Calculated properties

## α-quartz SiO2 [P3221], Pd migration by the interstitial mechanism, path: the lowest for long-range travel along one line, charge 0
GGA-PBEsol results
remark: a rival form or path lies close; not checked against measurements
migration volume ΔVm = ∂Em/∂P: 3.7 Å^3
dE_m/dε for in-plane biaxial strain, (001) plane (ε > 0 in tension): -13 meV/%
minimum strain derivative of the migration barrier over orientations, uniaxial stress along [100] (tensile strain positive): -25 meV/%
highest change in migration barrier per unit tensile strain over all orientations, uniaxial stress along [100]: 4 meV/%

## NH2/NH-terminated amorphous Si3N4 (4.3 NH2/nm², 4.3 NH/nm²), reaction N-H* + Ru(tmm)(CO)3 → N-Ru(CO)3(tmm·H)* (Ru(tmm)(CO)3 = tricarbonyl(trimethylenemethane)ruthenium), 1.16 nm² cell, gas at 10 Pa
transition-state theory on HSE06-D3(BJ)//r²SCAN+rVV10 results
remark: r2SCAN+rVV10 missed its lab check on sticking probabilities; its edge-sharing tetrahedra may be unusually reactive; one patch of a glass that a learned potential made; the adsorbed and transition states count from slightly different forms of the surface; the product can fall back, so it assumes a further step that takes 1 s; the reference surface relaxed to a lower form; the saddle may be that of another motion; the slab has a lower form; with estimated vibrations
log10(r_net / s⁻¹) per site at 150 °C, competing reactions neglected: -8.6
log10(r_net / s⁻¹) per site at 250 °C, competing reactions neglected: -9.6
log10(r_net / s⁻¹) per site at 350 °C, competing reactions neglected: -10.2
log10(r_net / s⁻¹) per site at 450 °C, competing reactions neglected: -10.6

## gas-phase dissociation ZnH(NEt2) → Zn(NEt2) + H
CCSD(T)//ωB97X-D3(BJ) results
remark: not checked against measurements
BDE(0 K): 3.54 eV

## Cl-terminated Si(001)-(2×1), reaction H2(g) + Cl* → H* + HCl(g) (exchange with a surface group; the two bonds swap partners) at a surface Ge atom next to Si, 2.36 nm² cell
HSE06-D3(BJ)//r²SCAN+rVV10 with a ωB97M-V cluster correction results
remark: not checked against measurements; other bonds change too
activation barrier from the adsorbed state: 1.82 eV
energy of the transition state above the separated reactants: 1.78 eV
activation energy of the reverse reaction starting from the adsorbed products: 1.44 eV

## Al segregant at the N-terminated Cu(111)/TiN(111) coincidence interface, one solute atom per 0.66 nm², matched at 4:3 surface cells, rotated by 30°, TiN strained by -2.4% and -2.4%
r²SCAN results
remark: this method missed its lab check; an idealized interface, with no sites tried inside the TiN; may not be fully relaxed
Rice-Wang change in cleavage work per impurity atom (negative when embrittling), impurity left on the Cu side of the cleaved interface: 0.33 eV
solute-induced change in work of separation, with the solute on the Cu side after fracture: 0.08 J/m^2

## InGaZnO4 [P2/m], N on O's site next to interstitial H, Ga and Zn ordered in rows, charge 0, on the O site with 2 Ga at 1.90 Å and 2 Zn at 1.99 to 2.34 Å
r²SCAN results
remark: such values missed their lab check, which had only other elements
initial-state Zn 2p core-level binding energy shift relative to the pristine crystal for an atom 2.0 Å from the defect center: 0.05 eV
Ga 2p binding-energy shift from the defect-free crystal in the initial-state approximation (average of 2 atoms 2.0 Å from the defect center): -0.11 eV
initial-state In 3d core-level binding energy shift relative to the pristine crystal for an atom 2.8 Å from the defect center: 0.17 eV
initial-state Zn 2p core-level binding energy shift relative to the pristine crystal for an atom 3.1 Å from the defect center: 0.17 eV
initial-state In 3d core-level binding energy shift relative to the pristine crystal for an atom 4.3 Å from the defect center: -0.05 eV

## thin-film AlN(0001) capacitor (wurtzite phase, LaO-terminated LaNiO3(001) electrodes, short-circuited), 8 cation planes thick, cubic perovskite LaNiO3 strained to fit the film, abrupt single-domain model
LDA on r²SCAN+rVV10 geometries results
remark: not checked against measurements; an electrode reconstructed; a band edge is near the Fermi level in r2SCAN+rVV10, so carriers may spill into the film
out-of-plane electric field in the film (negative when opposite to the polarization): -23.4 MV/cm

## gas-phase reaction SnH3(NMe2) → SnH4 + MeN=CH2
PBE0-D3(BJ) results
remark: not checked against measurements
single-step enthalpy barrier at 298 K: 253.8 kJ/mol
STS − S_reactants at 298 K and 1 bar, single step: -4 J/(mol K)

## the gas-phase dissociative ionization e⁻ + ScI → Sc⁺ + I + 2 e⁻
CCSD(T)//ωB97X-D3(BJ) results
remark: not checked against measurements; includes a large, rough spin-orbit shift; a ground state's spin is unsure
thermodynamic threshold energy at 0 K: 9.41 eV

## gaseous Ir(NMe2)2, name: bis(dimethylamido)iridium
binary-encounter-Bethe (BEB) theory on Hartree-Fock orbitals with an ωB97M-V threshold results
remark: not checked against measurements; its ionization threshold is unsure; Hartree-Fock's electronic state may differ from DFT's
total cross section for ionization by electron impact at 8 eV: 0.0752 Å²
total cross section for ionization by electron impact at 10 eV: 0.531 Å²
total cross section for ionization by electron impact at 12 eV: 1.54 Å²
total cross section for ionization by electron impact at 15 eV: 3.62 Å²
total cross section for ionization by electron impact at 20 eV: 8.12 Å²
total cross section for ionization by electron impact at 30 eV: 14.8 Å²

## bond-breaking step that turns adsorbed AlFI2 into adsorbed AlI2 plus fluorine adatom on Al/Co-terminated CoAl(110)
harmonic transition-state theory on optB88-vdW//rev-vdW-DF2 results
remark: the same calculation in rev-vdW-DF2 missed its lab check on barriers; an adsorbate has partly split; the barrier may be too low, as DFT didn't follow the whole path
base-10 logarithm of the forward reaction rate constant in s⁻¹ at 200 °C: -5.3
base-10 logarithm of the forward reaction rate constant in s⁻¹ at 300 °C: -2.1
base-10 logarithm of the forward reaction rate constant in s⁻¹ at 400 °C: 0.2

## amorphous Al2O3 with 7.2 OH/nm², reaction O-H* + AlMe2(OiPr) → O-AlMe2* + iPrOH (AlMe2(OiPr) = isopropoxodimethylaluminium) at a full inhibitor layer of acetylacetone (enol) (bound by Hacac + OH* → C5H7O2* + H2O; 3.6 per nm²), less one molecule per cell,, 1.11 nm² cell, gas at 10 Pa
transition-state theory on HSE06-D3(BJ)//r²SCAN+rVV10 results
remark: not checked against measurements; from a constrained structure, not a true saddle; one patch of a glass that a learned potential made; the slab has a lower form; with estimated vibrations
log10(r_net / s⁻¹) per site at 150 °C, competing reactions neglected: 4.3
log10(r_net / s⁻¹) per site at 250 °C, competing reactions neglected: 3.6
log10(r_net / s⁻¹) per site at 350 °C, competing reactions neglected: 2.7

## SiO2 (amorphous, Si:OH = 6:1, model formula Si36O75H6), reaction Si-OH + H2 → Si-H + H2O of one molecule with one Si-OH bond, at one 1.61 Å bond picked as typical, with the attacked Si bonded to 4 O, and the leaving O to 1 H and 1 Si at an angle of 127° to the bond
r²SCAN on r²SCAN+rVV10 geometries results
remark: the same calculation in r2SCAN+rVV10 missed its lab check on reaction energies; the glass is a bond-switching model
net reaction energy (zero at infinitely separated molecule and glass, byproduct evolved as free gas, exothermic negative): 1.12 eV

## w-GaN(0001) capacitor (W(110) electrodes, shorted, V = 0), 8 cation planes thick, bcc W strained to fit the film, single domain
RPBE on r²SCAN+rVV10 geometries results
remark: the same calculation in r2SCAN+rVV10 missed its lab check; an interface reacted; a band edge is near the Fermi level in r2SCAN+rVV10, so carriers may spill into the film; includes any change in the interface's bonding
switching-induced shift of the electron injection barrier (P away from minus toward the electrode): -1.01 eV

## CHCHC* → CHC* + CH* on Ir(111)
harmonic transition-state theory on optB88-vdW//rev-vdW-DF2 results
remark: the same calculation in rev-vdW-DF2 missed its lab check on barriers
base-10 logarithm of the forward reaction rate constant in s⁻¹ at 200 °C: 0.4
base-10 logarithm of the forward reaction rate constant in s⁻¹ at 300 °C: 2.7
base-10 logarithm of the forward reaction rate constant in s⁻¹ at 400 °C: 4.3
base-10 logarithm of the per-site reverse rate constant in s⁻¹ at 300 °C and unit coverages: 2.0

## reaction Cu(acac)2* → Cu(CH3C(O)CHC(CH2)O)(acac)* + H* on Al-terminated θ-CuAl2(001) precovered with 1.1 acac per nm², 1.83 nm² cell, acac: acetylacetonate
r²SCAN+rVV10//rev-vdW-DF2 results
remark: the same calculation in rev-vdW-DF2 missed its lab check on clean surfaces' barriers
apparent activation barrier, referenced to the gas-phase reactant: -3.83 eV

## reaction Mo(CH3NCH2)* → Mo* + CH3NCH2* on Si-terminated hexagonal MoSi2(10-11)
optB88-vdW//rev-vdW-DF2 results
remark: the same calculation in rev-vdW-DF2 missed its lab check; the surface itself rearranges
activation barrier relative to the adsorbed reactant: 0.94 eV

## monoclinic ZrO2 [P21/c], H–Al defect pair (H_i–Al_Zr), in its lowest form at each charge
r²SCAN results
remark: not checked against measurements
(2-/0) level relative to the valence band maximum: 3.56 eV
dε(0/-2)/dP, referenced to the VBM: 8 meV/GPa
d(EC − ET)/dp, 0/-2 level: -8 meV/GPa

## AlN, Sc on the Al site, neutral, 1e20 defects/cm³, averaged over directions
HSE06 (partly with r²SCAN force constants) + T-matrix and Boltzmann transport results
remark: the same calculation in r2SCAN missed its lab check
κL reduction at 300 K: 41 %
increase in inverse thermal conductivity at 300 K: 2.1 m K/kW

## H_i in a-In-Zn-O (In:Zn = 1:1), 162-atom sample no. 5
r²SCAN results
remark: a learned potential made the glass; not checked against measurements
average site energy over all O sites, referenced to the lowest-energy configuration found, q = +1: 0.91 eV
energy standard deviation across all O sites, charge +1: 0.34 eV

## one Cd atom on free-standing monolayer h-BN with a 21.8° tilt boundary of pentagons and heptagons, with B-B bonds, at the transition state for passing through
r²SCAN+rVV10 results
out-of-plane position relative to the sheet center plane: 0.36 angstrom
QTAIM charge of Cd: 0.60 e
Hirshfeld atomic spin moment, Cd: 0.00 Bohr magnetons
total magnetic moment: 0 Bohr magnetons
d_min(Cd–N): 1.98 angstrom
d_min(Cd–B): 1.99 angstrom

## the reactant complex of the gas-phase protolysis AlF3 + N2H4 → Al(NH2NH)F2 + HF, singlet
PW6B95-D3(BJ)//ωB97X-D3(BJ) results
remark: not checked against measurements
enthalpy relative to the separated reactants at 298 K: -168.4 kJ/mol

## Zr [P63/mmc], Si interstitial migration
r²SCAN results
magnetic moment of the silicon atom in the minimum-energy configuration: 0.0 Bohr magnetons
defect relaxation volume in the ground state: 20.3 Å^3
shortest Si–Zr interatomic distance in the most stable configuration: 2.51 angstrom

## gaseous GaEt3(py), py: pyridine
PBE0-D3(BJ) results
electric dipole moment: 5.83 D
ε_HOMO: -6.07 eV
computed E_gap (HOMO-LUMO): 4.24 eV
zero-point energy (ZPE): 748.1 kJ/mol
absolute entropy at 298 K (standard state): 560 J/(mol K)
wavenumber of the strongest IR-active mode in the harmonic approximation: 3017 cm⁻¹